{"compound": "LaCsS2", "space_group": "R-3m, no. 166", "method": "PET-OMat-S (machine-learned potential)", "direction-averaged lattice contribution to the thermal conductivity at 300 K [W/m·K]": 2.476, "phonon thermal conductivity perpendicular to the c-axis at 300 K [W/m·K]": 2.864, "κph ∥ c at 300 K [W/m·K]": 1.701, "isotopically pure lattice thermal conductivity κ_pure at 300 K, averaged over x, y and z [W/m·K]": 2.480}
{"compound": "ZnMgTe2", "space_group": "P-4m2, no. 115", "system": "1 + 1 superlattice", "method": "r²SCAN", "direction-averaged lattice contribution to the thermal conductivity at 300 K [W/m·K]": 12.29, "phonon thermal conductivity perpendicular to the c-axis at 300 K [W/m·K]": 13.04, "κph ∥ c at 300 K [W/m·K]": 10.79, "isotopically pure lattice thermal conductivity κ_pure at 300 K, averaged over x, y and z [W/m·K]": 12.82}
{"compound": "ScAl3N4", "space_group": "Amm2", "system": "at 20 GPa", "method": "PET-MAD-S 1.6 (machine-learned potential)", "direction-averaged lattice contribution to the thermal conductivity at 300 K [W/m·K]": 103.6, "isotopically pure lattice thermal conductivity κ_pure at 300 K, averaged over x, y and z [W/m·K]": 103.7}
{"compound": "SbTeCl", "space_group": "P6_3mc, no. 186", "method": "PET-OMAD-S+D3(BJ) (machine-learned potential)", "direction-averaged lattice contribution to the thermal conductivity at 300 K [W/m·K]": 2.210, "phonon thermal conductivity perpendicular to the c-axis at 300 K [W/m·K]": 2.754, "κph ∥ c at 300 K [W/m·K]": 1.121, "isotopically pure lattice thermal conductivity κ_pure at 300 K, averaged over x, y and z [W/m·K]": 2.226}
{"compound": "Hg3BeS4", "space_group": "P-43m, no. 215", "method": "PET-OMAD-S (machine-learned potential)", "direction-averaged lattice contribution to the thermal conductivity at 300 K [W/m·K]": 1.163, "isotopically pure lattice thermal conductivity κ_pure at 300 K, averaged over x, y and z [W/m·K]": 1.164}
{"compound": "chalcopyrite GaInP2", "method": "PET-OMat-S (machine-learned potential)", "direction-averaged lattice contribution to the thermal conductivity at 300 K [W/m·K]": 35.87, "phonon thermal conductivity perpendicular to the c-axis at 300 K [W/m·K]": 37.52, "κph ∥ c at 300 K [W/m·K]": 32.57, "isotopically pure lattice thermal conductivity κ_pure at 300 K, averaged over x, y and z [W/m·K]": 36.65}
{"compound": "β-GaN", "method": "PET-OMat-S (machine-learned potential)", "direction-averaged lattice contribution to the thermal conductivity at 300 K [W/m·K]": 194.4, "isotopically pure lattice thermal conductivity κ_pure at 300 K, averaged over x, y and z [W/m·K]": 277.8, "expt.": "GaN (hexagonal, P63mc): thermal conductivity 210 W/(m K)"}
{"compound": "sphalerite ZnTe", "method": "PET-OMat-S+D3(BJ) (machine-learned potential)", "direction-averaged lattice contribution to the thermal conductivity at 300 K [W/m·K]": 18.45, "isotopically pure lattice thermal conductivity κ_pure at 300 K, averaged over x, y and z [W/m·K]": 19.27, "expt.": "thermal conductivity 0.18 W/(cm K), or 18 W/(m K) (cubic, 300 K)"}